monoclinic Pb4BiSbBr2 (P2/m) by HSE → theoretical electronic band gap 0.00 eV
orthorhombic Sr2CdBi2 (Cmc21) by r²SCAN → modulus of rigidity (Hill average) 17.60 GPa, E_VRH 44.21 GPa, Poisson's ratio ν_H in the Hill approximation 0.256, polycrystalline longitudinal elastic wave velocity v_l 2.860 km s⁻¹, aggregate shear-wave velocity V_S 1.639 km s⁻¹
monoclinic PtTaS2Se2 (C2/m) by TM → density of states within about 0.2 eV of the Fermi energy 0.582 states/eV per atom
tetragonal Sc2Ag2Cu2MgIn (P-4m2), keeping the Sc2Ag2Cu2InGa lattice by PET-MAD-S 1.6 (machine-learned potential) → modulus of rigidity (Hill average) 34.02 GPa, E_VRH 91.54 GPa, single-crystal elastic constant C11 163.2 GPa, single-crystal elastic constant C12 45.11 GPa, single-crystal elastic constant C13 88.58 GPa, single-crystal elastic constant C33 117.6 GPa
trigonal Fe3Co3Pd4 (P3m1) by r2SCAN+rVV10 → magnetic moment per atom 1.58 μB/atom
cadmium iodide (CdI2), sheet by GLLB-SC → electron band mass 0.49 m₀
orthorhombic Rh2NiCuAl4 (Amm2) by r²SCAN → largest Cu–ligand distance in the first coordination shell 3.195 Å
tetragonal Ti2Cr (I4/mmm), (001) in-plane biaxial strain of +3%, no out-of-plane cell relaxation by HSE → theoretical electronic band gap 0.00 eV